DFT results

cubic calcium palladium phosphide CaPd10P3 [Fm-3m, #225] by DFT-r2SCAN → C_abs/V of a small sphere in water (400–700 nm) 21 μm²/μm³, C_abs/V of a small sphere in water (700–1350 nm) 5.1 μm²/μm³